Simulation summary

1. BrCl3H8Li4O4 (Pm, monoclinic): GGA-PBEsol density 2.138 g/cm³, mean distance to the nearest neighbour 1.432 Å, lattice constant a 5.408 Å, lattice constant b 7.568 Å, lattice constant c 5.430 Å, β of the conventional cell 90.35 °
2. Gd2Bi4O8ICl (I4/mmm): GGA-PBEsol density 8.517 g/cm³, mean distance to the nearest neighbour 2.412 Å, lattice constant a 5.509 Å, lattice constant c 18.51 Å, mean distance from I to its 20 nearest neighbours 3.682 Å, mean distance from Cl to its 20 nearest neighbours 3.680 Å
3. HfV2TiO8 (Pmmm): GGA-PBEsol density 5.968 g/cm³, mean distance to the nearest neighbour 1.938 Å, lattice constant a 2.964 Å, lattice constant b 6.539 Å, lattice constant c 6.549 Å, mean distance from V to its 6 nearest neighbours 1.950 Å
4. ordered In0.25Ga0.5Al0.25P (Amm2, orthorhombic): GGA-PBEsol density 3.921 g/cm³, mean distance to the nearest neighbour 2.379 Å, lattice constant a 3.924 Å, lattice constant b 7.848 Å, lattice constant c 11.14 Å, mean distance from In to its 4 nearest neighbours 2.493 Å
5. Au3Ge4PdSr2 (C222, orthorhombic): r²SCAN density 9.185 g/cm³, mean distance to the nearest neighbour 2.740 Å, lattice constant a 6.402 Å, lattice constant b 10.27 Å, lattice constant c 6.395 Å, mean distance from Pd to its 4 nearest neighbours 2.552 Å
6. TaNb3Si4C8 (I-4m2): GGA-PBEsol density 5.669 g/cm³, mean distance to the nearest neighbour 1.960 Å, lattice constant a 6.392 Å, lattice constant c 9.579 Å, mean distance from Nb to its 4 nearest neighbours 2.077 Å, mean distance from Ta to its 4 nearest neighbours 2.073 Å
7. KPt2Se3 (R-3m, rhombohedral): GGA-PBEsol density 7.356 g/cm³, mean distance to the nearest neighbour 2.593 Å, lattice constant a 7.410 Å, mean distance from K to its 19 nearest neighbours 3.879 Å
8. ordered Rb0.5K0.5Ba2.5Sr0.5 (Amm2, orthorhombic): r²SCAN density 2.695 g/cm³, mean distance to the nearest neighbour 4.484 Å, lattice constant a 7.581 Å, lattice constant b 9.221 Å, lattice constant c 15.85 Å, mean distance from Ba to its 12 nearest neighbours 4.604 Å